First-principles data

| Formula | Case | Functional | Remark | Relative energy ΔE of the reactant complex (free gas + empty glass = 0) [eV] |
|---|---|---|---|---|
| organosilicate glass (SiCOH) with CH3/Si = 2/3 (Si27C18O45H54 model) | reaction Si-CH3 + H2O → Si-OH + CH4 of one molecule with one Si-CH3 bond, for one representative 1.84 Å Si–C bond, attacked Si coordinated by 3 O and 1 C, leaving C by 3 H and 1 Si, at 109°, 110° and 113° to the breaking bond | PBE0-D3(BJ) on r2SCAN+rVV10 geometries | not checked against measurements; the glass is a bond-switching model | -0.34 |
| non-crystalline SiCN hydrogenated to 39 at.% H (cell formula Si36N22C28H54) | reaction Si-N + HF → Si-F + H-N of one molecule with one Si-N bond, one representative 1.73 Å bond, attacked Si coordinated by 1 H and 3 N, leaving N by 3 Si at 100° and 131° to that bond | r2SCAN+rVV10 | not checked against measurements; the glass is a bond-switching model | -0.59 |